DFT results

We ran HSE06 on r2SCAN geometries on a Ga atom (bonded to 4 O; 2.69 Å from the defect) at an O vacancy (charge +2; the missing O was bonded to 2 In, 1 Ga and 1 Zn; nearest metals In at 2.3 Å, Zn at 2.4 Å, In at 2.4 Å, Ga at 2.7 Å and Zn at 3.2 Å) in amorphous InGaZnO₄ quenched at 3 K/ps (remark: such values missed their lab check; a learned potential made the glass) and found that its quadrupole coupling C_Q of ⁷¹Ga is 34.7 MHz.